Relaxed structures from a DFT study of S on As's site next to Si on Ga's site in GaAs (F-43m)

They can include metastable forms, forms that only their symmetry keeps from distorting, and reference structures, such as a clean host or a free molecule. Many lattices were held, and may come from another functional. Learned potentials proposed many of the starting structures, and made any amorphous part.

A supercell with the defect (107 As, 107 Ga, 1 S and 1 Si atoms), relaxed in r2SCAN:
216
Lattice="0 0 -17.0037 17.0042 0 0 0 -17.0043 0" pbc="T T T"
Ga 11.333 -16.995 -16.994
Ga 2.77 -14.203 -16.985
Ga 8.496 -14.171 -17.002
Ga 14.138 -14.138 -16.971
Ga 5.652 -11.353 -17.002
Ga 11.327 -11.327 -16.998
Ga 16.995 -11.333 -16.994
Ga 8.514 -8.514 -17.001
Ga 14.171 -8.496 -17.002
Ga 11.353 -5.652 -17.002
Ga 14.203 -2.77 -16.985
As 1.282 -15.575 -15.577
As 7.077 -15.589 -15.589
As 12.727 -15.568 -15.566
As 4.222 -12.777 -15.593
As 9.906 -12.745 -15.584
As 15.568 -12.727 -15.566
As 1.415 -9.916 -15.586
As 7.074 -9.922 -15.591
As 12.745 -9.906 -15.584
As 4.249 -7.082 -15.59
As 9.922 -7.074 -15.591
As 15.588 -7.077 -15.589
As 1.401 -4.204 -15.625
As 7.082 -4.25 -15.59
As 12.777 -4.222 -15.593
As 4.204 -1.401 -15.625
As 9.916 -1.415 -15.586
As 15.574 -1.282 -15.577
Ga 2.772 -16.982 -14.204
Ga 8.496 -17.002 -14.17
Ga 5.655 -14.173 -14.172
Ga 11.314 -14.156 -14.156
Ga 2.827 -11.339 -14.169
Ga 8.49 -11.331 -14.167
Ga 14.156 -11.314 -14.156
Ga 5.662 -8.502 -14.171
Ga 11.331 -8.49 -14.167
Ga 17.002 -8.496 -14.17
Ga 8.502 -5.662 -14.171
Ga 14.173 -5.655 -14.172
Ga 2.827 -5.639 -14.196
Ga 5.639 -2.827 -14.196
Ga 11.339 -2.827 -14.169
Ga 16.982 -2.772 -14.204
Ga 14.128 -16.971 -14.125
Ga 16.971 -14.129 -14.126
As 4.223 -15.592 -12.776
As 7.075 -12.754 -12.754
As 4.248 -9.921 -12.757
As 9.915 -9.915 -12.753
As 1.418 -7.069 -12.768
As 7.085 -7.085 -12.76
As 12.754 -7.075 -12.754
As 4.244 -4.244 -12.761
As 9.921 -4.248 -12.757
As 15.592 -4.223 -12.776
As 1.407 -1.408 -12.754
As 7.069 -1.418 -12.768
As 9.906 -15.585 -12.745
As 15.566 -15.566 -12.724
As 1.41 -12.731 -12.732
As 12.745 -12.745 -12.745
As 15.584 -9.906 -12.745
As 12.731 -1.411 -12.732
Ga -0.002 -5.652 -11.351
Ga 5.652 0.001 -11.351
Ga 11.324 -16.998 -11.322
Ga 16.995 -16.995 -11.332
Ga 2.827 -14.169 -11.339
Ga 8.49 -14.168 -11.331
Ga 14.155 -14.155 -11.311
Ga 5.662 -11.336 -11.336
Ga 11.33 -11.33 -11.329
Ga 16.998 -11.324 -11.323
Ga 2.831 -8.498 -11.348
Ga 8.5 -8.5 -11.337
Ga 14.167 -8.49 -11.331
Ga 5.668 -5.668 -11.349
Ga 11.336 -5.662 -11.336
Ga 2.828 -2.828 -11.341
Ga 8.498 -2.831 -11.348
Ga 14.169 -2.827 -11.339
As 1.415 -15.585 -9.917
As 7.075 -15.591 -9.922
As 12.744 -15.584 -9.906
As 4.248 -12.757 -9.921
As 9.915 -12.754 -9.915
As 15.584 -12.744 -9.906
As 1.419 -9.918 -9.92
As 7.085 -9.921 -9.921
As 12.753 -9.915 -9.915
As 4.254 -7.088 -9.931
As 9.921 -7.085 -9.921
As 15.59 -7.075 -9.922
As 7.088 -4.254 -9.931
As 1.416 -4.249 -9.923
As 12.757 -4.248 -9.921
As 4.249 -1.416 -9.923
As 9.918 -1.419 -9.92
As 15.585 -1.415 -9.916
Ga 8.514 -17.002 -8.512
Ga 14.17 -17.002 -8.496
Ga 5.662 -14.172 -8.501
Ga 11.331 -14.167 -8.488
Ga 17.002 -14.17 -8.496
Ga 2.832 -11.346 -8.499
Ga 8.5 -11.337 -8.499
Ga 14.167 -11.331 -8.488
Ga 5.669 -8.507 -8.507
Ga 11.337 -8.5 -8.499
Ga 17.002 -8.514 -8.512
Ga 2.837 -5.676 -8.519
Ga 8.507 -5.669 -8.507
Ga 14.172 -5.662 -8.501
Ga 0 -2.835 -8.503
Ga 5.676 -2.838 -8.519
Ga 11.346 -2.831 -8.499
Ga 2.835 0 -8.503
As 4.25 -15.591 -7.082
As 9.922 -15.591 -7.073
As 15.588 -15.588 -7.079
As 1.418 -12.766 -7.072
As 7.086 -12.76 -7.085
As 12.754 -12.754 -7.074
As 4.255 -9.931 -7.089
As 9.922 -9.922 -7.085
As 15.59 -9.922 -7.073
As 1.427 -7.113 -7.114
As 7.091 -7.092 -7.092
As 12.76 -7.086 -7.085
As 4.265 -4.265 -7.107
As 9.931 -4.255 -7.089
As 15.591 -4.25 -7.082
As 1.421 -1.421 -7.087
As 7.112 -1.427 -7.114
As 12.766 -1.418 -7.071
Ga 8.502 -14.172 -5.66
Ga 14.173 -14.173 -5.654
Ga -0.001 -11.353 -5.651
Ga 5.669 -11.349 -5.668
Ga 11.337 -11.337 -5.66
Ga 2.837 -8.518 -5.676
Ga 8.507 -8.507 -5.669
Ga 14.172 -8.502 -5.66
Ga 0.005 -5.714 -5.712
Ga 5.677 -5.677 -5.677
Ga 11.349 -5.669 -5.668
Ga 2.852 -2.852 -5.694
Ga 8.518 -2.837 -5.676
Ga 0.006 -0.006 -5.67
Ga 5.714 -0.005 -5.712
Ga 11.353 0.001 -5.65
Ga 2.828 -14.194 -5.643
Ga 14.194 -2.828 -5.643
As 7.089 -9.931 -4.254
As 4.265 -7.107 -4.265
As 9.931 -7.089 -4.254
As 1.445 -4.326 -4.326
As 7.107 -4.265 -4.265
As 4.326 -1.445 -4.326
As 1.404 -15.622 -4.21
As 7.081 -15.59 -4.25
As 12.779 -15.595 -4.221
As 4.245 -12.76 -4.246
As 9.922 -12.758 -4.247
As 15.594 -12.78 -4.221
As 1.416 -9.922 -4.249
As 12.758 -9.922 -4.247
As 15.59 -7.081 -4.25
As 12.76 -4.245 -4.246
As 9.922 -1.416 -4.249
As 15.622 -1.403 -4.21
Ga 2.853 -5.694 -2.85
Ga 0.056 -2.918 -2.924
Ga 5.694 -2.853 -2.851
Ga 2.918 -0.056 -2.924
Ga 14.207 -16.987 -2.769
Ga 5.64 -14.195 -2.827
Ga 11.342 -14.171 -2.826
Ga 16.987 -14.207 -2.77
Ga 2.829 -11.341 -2.829
Ga 8.499 -11.348 -2.83
Ga 14.171 -11.342 -2.826
Ga 0 -8.503 -2.834
Ga 5.677 -8.519 -2.837
Ga 11.348 -8.499 -2.83
Ga 8.518 -5.677 -2.837
Ga 14.195 -5.64 -2.827
Ga 11.341 -2.829 -2.829
Ga 8.503 0 -2.834
S 1.862 -1.862 -1.876
As 4.204 -15.624 -1.404
As 9.917 -15.586 -1.415
As 1.408 -12.752 -1.409
As 7.07 -12.767 -1.418
As 12.74 -12.74 -1.41
As 4.249 -9.923 -1.417
As 9.92 -9.92 -1.419
As 15.586 -9.917 -1.415
As 1.421 -7.086 -1.422
As 7.113 -7.113 -1.428
As 12.767 -7.07 -1.418
As 4.326 -4.326 -1.44
As 9.923 -4.249 -1.417
As 15.624 -4.204 -1.404
As 7.086 -1.421 -1.422
As 12.752 -1.408 -1.409
As 15.592 -15.592 -1.28
Ga 2.914 -2.914 -0.061
Si 0.086 -0.086 -0.058
Ga 2.834 -8.503 0
Ga 0.006 -5.668 -0.007
Ga 5.712 -5.712 -0.003
Ga 8.503 -2.834 0
Ga 5.668 -0.006 -0.007
